Computed values

substitutional Ge on an Si site near the amorphous SiO2/amorphous InGaZnO4 interface, at a depth of 0.2 Å in amorphous SiO2 from interface 2, 4-fold coordinated by O | HISS (remark: one site in one model; shallow levels aren't counted) | charge state stable throughout the band gap of amorphous InGaZnO4 0.00 e